First-principles data

- monoclinic VMnSe$_3$ in No. 6, neutral vacant Mn site, 30-atom supercell: r2SCAN+rVV10 (remark: doubtful) maximum spin magnetic moment on a single atom 3.828 Bohr magnetons
- PdNiF6 in R-3, (11-20) surface, 12.3 Å film: HSE06 maximum spin magnetic moment on a single atom 1.794 Bohr magnetons
- (100) tetragonal CoSrNa$_2$O$_4$ surface in No. 82, 8.5 Å slab: r²SCAN maximum spin magnetic moment on a single atom 2.039 Bohr magnetons
- Pb2MoO5 in C2/m, F substituting for O (site 3 of 4), 1 in 20: PBE0-1/3 (remark: doubtful: differences from other cells or methods may come from unequal k-meshes, smearings or other settings) maximum spin magnetic moment on a single atom 0.458 Bohr magnetons
- monoclinic TiCaF$_5$ in No. 15: PBEsol maximum spin magnetic moment on a single atom 0.730 Bohr magnetons
- Fr2KRuF6 in Fm-3m: HSE06 maximum spin magnetic moment on a single atom 0.741 Bohr magnetons
- orthorhombic ordered Sn$_{0.125}$Ge$_{0.125}$Si$_{0.75}$ in No. 25, neutral vacant Sn site, 32-atom supercell: optB86b-vdW maximum spin magnetic moment on a single atom 0.000 Bohr magnetons
- cubic Cs$_3$SO$_4$F in No. 215, neutral H interstitial, 36-atom supercell: WC (remark: doubtful: differences from other cells or methods may come from unequal k-meshes, smearings or other settings) maximum spin magnetic moment on a single atom 0.824 Bohr magnetons
- NdSF in P4/nmm: LDA maximum spin magnetic moment on a single atom 3.060 Bohr magnetons
- orthorhombic CrScMgS$_4$ in No. 74: optB88-vdW maximum spin magnetic moment on a single atom 3.020 Bohr magnetons
- orthorhombic Al$_6$Ni$_3$Co$_2$Ru in No. 25: HSE06 (remark: doubtful) maximum spin magnetic moment on a single atom 1.286 Bohr magnetons
- (001) monoclinic MnSe$_2$O$_5$ surface in No. 15, 5.1 Å slab: PBEsol maximum spin magnetic moment on a single atom 4.177 Bohr magnetons